IGZO [P2/m, #10], (V_Ga + Sn_In) complex, Ga and Zn ordered in rows, charge -1, spin 1/2, on the In site with 6 O at a mean 2.19 Å, about C1 symmetry by HSE06 hybrid DFT -> integrated spin density summed over all Ga sites -0.01 electrons, integrated spin density summed over all In sites 0.00 electrons, integrated spin density summed over all O sites 0.99 electrons, integrated spin density summed over all Sn sites 0.00 electrons, integrated spin density summed over all Zn sites 0.01 electrons